Q: What does HSE06 on r2SCAN geometries give for an In atom (with a share of the trapped electrons; neighbours O at 2.10, 2.11, 2.48 and 2.49 Å; H at 1.95 Å; nearest metal In at 2.77 Å; 1.43 Å from the defect) at an O vacancy holding one H (charge -1; as H on metal; the missing O was bonded to 2 In and 1 Ga; nearest metals In at 1.4 Å, In at 2.1 Å, Ga at 2.7 Å, Ga at 3.2 Å and Zn at 3.2 Å) in low-density non-crystalline InGaZnO$_{4}$ (mass density 5.53 g/cm³) (remark: such values missed their lab check, which had only other elements; a learned potential made the glass; it may ionize in a larger cell; metals trap two of the electrons, and in HSE06 such forms are almost never as stable as charge +1)?
A: The quadrupole coupling C_Q of ¹¹⁵In is -304 MHz and the field-gradient asymmetry η is 0.54.